Computed values

α-AlF3(01-12) at its fivefold site, ligand transfer F* + SiHCl(CH3)2 → Cl* + SiHF(CH3)2, which hands Cl to a top Al atom (originally bonded to 5 F), 1.92 nm² cell / r2SCAN+rVV10 (remark: the ligand ends on another atom) / Cl-Al distance in the product between the atoms that were meant to bond: 3.82 Å